* Li2MgHf2N4 [R-3m]: r2SCAN computed E_g^dir 2.86 eV
* B3ON2F [Pnma]: r2SCAN+rVV10 self-trapped hole (STH) binding energy 0.07 eV, depth of the in-gap state of the self-trapped hole 0.48 eV
* Ni3GaGe4Si [Imm2]: revTPSS formation energy per atom -0.28 eV atom⁻¹
* Ni2Al2O2(AsO3)(AsO4) [P2_1/m]: r2SCAN+U net spin moment 0.00 μB/atom
* Bi2PtIr2Te4 [P-3m1]: r2SCAN+rVV10 net spin moment 0.00 μB/atom
* WSi2N4 [R3m]: r2SCAN+rVV10 bulk modulus 136 GPa
* AcTaO4 [I41/a]: G0W0 from r2SCAN G0W0-corrected r2SCAN minimum direct band gap 7.08 eV, energy of the minimum direct gap above E_g in r²SCAN-based G₀W₀ 0.00 eV
* BaZrP2 [P6_3/mmc]: r2SCAN (remark: with most of the surface rearranged) elongation ratio of the Wulff shape 1.53, flatness of the Wulff polyhedron 1, surface area fraction of the dominant form on the equilibrium crystal shape 97 %, average surface energy of the equilibrium crystal shape 0.62 J m-2, ΔE_f (5 nm particle) -1.235 eV atom⁻¹, particle sphericity from the Wulff construction 0.88
* Hf4AsN4Te [P-6m2]: r2SCAN mean atomic volume 15.7 A^3/atom
* Ge3SeS2 [C2/m]: r2SCAN+rVV10 formation energy per atom -0.26 eV atom⁻¹
* Mo6Ni3GaN2 [P2_1]: r2SCAN theoretical density 9.56 g/cm3, E_hull (compound itself excluded from the hull) -18 meV atom⁻¹, cohesive energy per atom 5.34 eV atom⁻¹, density of states at the Fermi level 0.50 per eV per atom
* LiLa2AgO4(110) surface [P4/mmm]: r2SCAN ionization potential 4.87 eV